Simulation summary

an isolated pair of neutral Ti and Tc atoms (lowest electronic state found, relative to the separate atoms) was studied in scalar-relativistic r²SCAN (remark: not checked against measurements), where its energy relative to the separated atoms at R = 0.25 Å equals 9786.4 eV, its energy relative to the separated atoms at R = 0.3 Å equals 6521.4 eV, its energy relative to the separated atoms at R = 0.35 Å equals 4369.0 eV, its energy relative to the separated atoms at R = 0.4 Å equals 3034.9 eV, its energy relative to the separated atoms at R = 0.45 Å equals 2181.7 eV and its energy relative to the separated atoms at R = 0.5 Å equals 1603.4 eV.
Within scalar-relativistic PBE0, an isolated C⁰–Ag⁰ atom pair (lowest electronic state found, relative to the separate atoms) (remark: not checked against measurements) is found to have an energy relative to the separated atoms at R = 0.15 Å of 9284.7 eV, an energy relative to the separated atoms at R = 0.2 Å of 5467.3 eV, an energy relative to the separated atoms at R = 0.25 Å of 3436.4 eV, an energy relative to the separated atoms at R = 0.3 Å of 2248.5 eV, an energy relative to the separated atoms at R = 0.35 Å of 1531.9 eV and an energy relative to the separated atoms at R = 0.4 Å of 1085.3 eV.
an isolated K⁰–Sc⁰ atom pair (lowest electronic state found, relative to the separate atoms) was studied in scalar-relativistic CCSD(T) (remark: not checked against measurements), where its energy relative to the separated atoms at R = 0.2 Å equals 7758.4 eV, its energy relative to the separated atoms at R = 0.25 Å equals 4988.1 eV, its energy relative to the separated atoms at R = 0.3 Å equals 3292.0 eV, its energy relative to the separated atoms at R = 0.35 Å equals 2255.9 eV, its energy relative to the separated atoms at R = 0.4 Å equals 1605.0 eV and its energy relative to the separated atoms at R = 0.45 Å equals 1172.1 eV.
Within scalar-relativistic LDA, an isolated Li⁰–Mo⁰ atom pair (lowest electronic state found, relative to the separate atoms) (remark: not checked against measurements) is found to have an energy relative to the separated atoms at R = 0.35 Å of 787.4 eV, an energy relative to the separated atoms at R = 0.4 Å of 560.8 eV, an energy relative to the separated atoms at R = 0.45 Å of 405.8 eV, an energy relative to the separated atoms at R = 0.5 Å of 299.0 eV, an energy relative to the separated atoms at R = 0.6 Å of 170.9 eV and an energy relative to the separated atoms at R = 0.7 Å of 103.4 eV.
an isolated Nb⁰–I⁰ atom pair (lowest electronic state found, relative to the separate atoms) was studied in scalar-relativistic LDA (remark: not checked against measurements), where its energy relative to the separated atoms at R = 1.4 Å equals 53.55 eV, its energy relative to the separated atoms at R = 1.5 Å equals 34.81 eV, its energy relative to the separated atoms at R = 1.6 Å equals 21.92 eV, its energy relative to the separated atoms at R = 1.8 Å equals 7.212 eV, its energy relative to the separated atoms at R = 2 Å equals 0.515 eV and its energy relative to the separated atoms at R = 2.2 Å equals -2.624 eV.
Within scalar-relativistic CCSD(T), an isolated Cr⁰–Pb⁰ atom pair (lowest electronic state found, relative to the separate atoms) (remark: not checked against measurements; lacks spin-orbit coupling, which matters here) is found to have an energy relative to the separated atoms at R = 1 Å of 191.2 eV, an energy relative to the separated atoms at R = 1.1 Å of 128.0 eV, an energy relative to the separated atoms at R = 1.2 Å of 86.33 eV, an energy relative to the separated atoms at R = 1.3 Å of 57.87 eV, an energy relative to the separated atoms at R = 1.4 Å of 38.22 eV and an energy relative to the separated atoms at R = 1.5 Å of 25.10 eV.
an isolated pair of neutral P and Br atoms (lowest electronic state found, relative to the separate atoms) was studied in scalar-relativistic MP2 (remark: not checked against measurements), where its energy relative to the separated atoms at R = 0.45 Å equals 1431.7 eV, its energy relative to the separated atoms at R = 0.5 Å equals 1074.3 eV, its energy relative to the separated atoms at R = 0.6 Å equals 600.8 eV, its energy relative to the separated atoms at R = 0.7 Å equals 355.3 eV, its energy relative to the separated atoms at R = 0.8 Å equals 224.9 eV and its energy relative to the separated atoms at R = 0.9 Å equals 148.9 eV.
Within scalar-relativistic r²SCAN, an isolated La⁰–Ta⁰ atom pair (lowest electronic state found, relative to the separate atoms) (remark: not checked against measurements; r2SCAN's free La atom has a configuration that isn't the lowest in CCSD(T); lacks spin-orbit coupling, which matters here) is found to have an energy relative to the separated atoms at R = 1.1 Å of 191.3 eV, an energy relative to the separated atoms at R = 1.2 Å of 122.8 eV, an energy relative to the separated atoms at R = 1.3 Å of 78.46 eV, an energy relative to the separated atoms at R = 1.4 Å of 49.83 eV, an energy relative to the separated atoms at R = 1.5 Å of 30.64 eV and an energy relative to the separated atoms at R = 1.6 Å of 17.91 eV.
an isolated Cs⁰–Bi⁰ atom pair (lowest electronic state found, relative to the separate atoms) was studied in scalar-relativistic r²SCAN (remark: not checked against measurements), where its energy relative to the separated atoms at R = 0.9 Å equals 630.5 eV, its energy relative to the separated atoms at R = 1 Å equals 405.7 eV and its energy relative to the separated atoms at R = 1.1 Å equals 266.8 eV.
Within scalar-relativistic LDA, an isolated pair of neutral Br atoms (lowest electronic state found, relative to the separate atoms) (remark: not checked against measurements) is found to have an energy relative to the separated atoms at R = 1.3 Å of 41.36 eV, an energy relative to the separated atoms at R = 1.4 Å of 25.65 eV, an energy relative to the separated atoms at R = 1.5 Å of 15.14 eV, an energy relative to the separated atoms at R = 1.6 Å of 8.186 eV, an energy relative to the separated atoms at R = 1.8 Å of 0.695 eV and an energy relative to the separated atoms at R = 2 Å of -2.245 eV.
an isolated pair of neutral In and Pb atoms (lowest electronic state found, relative to the separate atoms) was studied in scalar-relativistic MP2 (remark: not checked against measurements; lacks spin-orbit coupling, which matters here), where its energy relative to the separated atoms at R = 2 Å equals 3.596 eV, its energy relative to the separated atoms at R = 2.2 Å equals 0.455 eV, its energy relative to the separated atoms at R = 2.4 Å equals -1.122 eV and its energy relative to the separated atoms at R = 2.6 Å equals -1.770 eV.
an isolated Mg⁰–Ca⁰ atom pair (lowest electronic state found, relative to the separate atoms) was studied in scalar-relativistic MP2 (remark: not checked against measurements), where its energy relative to the separated atoms at R = 0.9 Å equals 105.0 eV, its energy relative to the separated atoms at R = 1 Å equals 75.25 eV, its energy relative to the separated atoms at R = 1.1 Å equals 53.14 eV, its energy relative to the separated atoms at R = 1.2 Å equals 37.22 eV, its energy relative to the separated atoms at R = 1.3 Å equals 26.27 eV and its energy relative to the separated atoms at R = 2 Å equals 4.967 eV.
Within scalar-relativistic MP2, an isolated pair of neutral Kr and Sr atoms (lowest electronic state found, relative to the separate atoms) (remark: not checked against measurements) is found to have an energy relative to the separated atoms at R = 4 Å of 0.039 eV.
an isolated Ne⁰–Tl⁰ atom pair (lowest electronic state found, relative to the separate atoms) was studied in scalar-relativistic MP2 (remark: not checked against measurements), where its energy relative to the separated atoms at R = 0.6 Å equals 701.1 eV, its energy relative to the separated atoms at R = 0.7 Å equals 413.9 eV and its energy relative to the separated atoms at R = 0.8 Å equals 255.5 eV.
Within scalar-relativistic LDA, an isolated pair of neutral Be and Cu atoms (lowest electronic state found, relative to the separate atoms) (remark: not checked against measurements) is found to have an energy relative to the separated atoms at R = 0.1 Å of 8263.4 eV, an energy relative to the separated atoms at R = 0.125 Å of 5760.9 eV, an energy relative to the separated atoms at R = 0.15 Å of 4196.9 eV, an energy relative to the separated atoms at R = 0.2 Å of 2399.8 eV, an energy relative to the separated atoms at R = 0.25 Å of 1470.2 eV and an energy relative to the separated atoms at R = 0.3 Å of 955.1 eV.
an isolated Ni⁰–Nb⁰ atom pair (lowest electronic state found, relative to the separate atoms) was studied in scalar-relativistic PBE0 (remark: not checked against measurements), where its energy relative to the separated atoms at R = 1.2 Å equals 37.04 eV, its energy relative to the separated atoms at R = 1.3 Å equals 21.43 eV, its energy relative to the separated atoms at R = 1.4 Å equals 11.99 eV, its energy relative to the separated atoms at R = 1.5 Å equals 6.314 eV, its energy relative to the separated atoms at R = 1.6 Å equals 2.926 eV and its energy relative to the separated atoms at R = 1.8 Å equals -0.351 eV.
an isolated Ca⁰–Ge⁰ atom pair (lowest electronic state found, relative to the separate atoms) was studied in scalar-relativistic LDA (remark: not checked against measurements), where its energy relative to the separated atoms at R = 1.1 Å equals 66.91 eV, its energy relative to the separated atoms at R = 1.2 Å equals 43.43 eV, its energy relative to the separated atoms at R = 1.3 Å equals 28.20 eV, its energy relative to the separated atoms at R = 1.4 Å equals 18.33 eV, its energy relative to the separated atoms at R = 1.5 Å equals 11.89 eV and its energy relative to the separated atoms at R = 1.6 Å equals 7.641 eV.
an isolated Kr⁰–La⁰ atom pair (lowest electronic state found, relative to the separate atoms) was studied in scalar-relativistic PBE0 (remark: not checked against measurements), where its energy relative to the separated atoms at R = 0.8 Å equals 591.1 eV, its energy relative to the separated atoms at R = 0.9 Å equals 379.2 eV, its energy relative to the separated atoms at R = 1 Å equals 255.1 eV, its energy relative to the separated atoms at R = 1.1 Å equals 176.5 eV, its energy relative to the separated atoms at R = 1.2 Å equals 124.0 eV and its energy relative to the separated atoms at R = 1.3 Å equals 87.24 eV.
an isolated K⁰–Nb⁰ atom pair (lowest electronic state found, relative to the separate atoms) was studied in scalar-relativistic CCSD(T) (remark: not checked against measurements), where its energy relative to the separated atoms at R = 0.35 Å equals 3859.1 eV, its energy relative to the separated atoms at R = 0.4 Å equals 2678.6 eV, its energy relative to the separated atoms at R = 0.45 Å equals 1908.7 eV, its energy relative to the separated atoms at R = 0.5 Å equals 1405.8 eV, its energy relative to the separated atoms at R = 0.6 Å equals 820.1 eV and its energy relative to the separated atoms at R = 0.7 Å equals 505.5 eV.
Within scalar-relativistic PBE0, an isolated P⁰–K⁰ atom pair (lowest electronic state found, relative to the separate atoms) (remark: not checked against measurements) is found to have an energy relative to the separated atoms at R = 1 Å of 82.70 eV, an energy relative to the separated atoms at R = 1.1 Å of 53.20 eV, an energy relative to the separated atoms at R = 1.2 Å of 34.37 eV, an energy relative to the separated atoms at R = 1.3 Å of 22.46 eV, an energy relative to the separated atoms at R = 1.4 Å of 14.91 eV and an energy relative to the separated atoms at R = 1.5 Å of 10.08 eV.
an isolated Kr⁰–Hf⁰ atom pair (lowest electronic state found, relative to the separate atoms) was studied in scalar-relativistic CCSD(T) (remark: not checked against measurements; lacks spin-orbit coupling, which matters here), where its energy relative to the separated atoms at R = 3 Å equals 0.280 eV, its energy relative to the separated atoms at R = 3.25 Å equals 0.150 eV and its energy relative to the separated atoms at R = 3.5 Å equals 0.071 eV.
an isolated Al⁰–Tc⁰ atom pair (lowest electronic state found, relative to the separate atoms) was studied in scalar-relativistic r²SCAN (remark: not checked against measurements; r2SCAN's free Tc atom has a configuration that isn't the lowest in CCSD(T)), where its energy relative to the separated atoms at R = 1.5 Å equals 9.546 eV, its energy relative to the separated atoms at R = 1.6 Å equals 5.247 eV, its energy relative to the separated atoms at R = 1.8 Å equals 0.428 eV, its energy relative to the separated atoms at R = 2 Å equals -1.627 eV and its energy relative to the separated atoms at R = 2.2 Å equals -2.305 eV.
Within scalar-relativistic r²SCAN, an isolated Be⁰–Fe⁰ atom pair (lowest electronic state found, relative to the separate atoms) (remark: not checked against measurements) is found to have an energy relative to the separated atoms at R = 0.8 Å of 44.26 eV, an energy relative to the separated atoms at R = 0.9 Å of 25.86 eV, an energy relative to the separated atoms at R = 1 Å of 15.63 eV, an energy relative to the separated atoms at R = 1.1 Å of 9.805 eV, an energy relative to the separated atoms at R = 1.2 Å of 6.220 eV and an energy relative to the separated atoms at R = 1.3 Å of 3.622 eV.
an isolated Sb⁰–La⁰ atom pair (lowest electronic state found, relative to the separate atoms) was studied in scalar-relativistic LDA (remark: not checked against measurements), where its energy relative to the separated atoms at R = 1.4 Å equals 67.77 eV, its energy relative to the separated atoms at R = 1.5 Å equals 46.56 eV, its energy relative to the separated atoms at R = 1.6 Å equals 31.46 eV, its energy relative to the separated atoms at R = 1.8 Å equals 13.23 eV, its energy relative to the separated atoms at R = 2 Å equals 3.689 eV and its energy relative to the separated atoms at R = 2.2 Å equals -1.061 eV.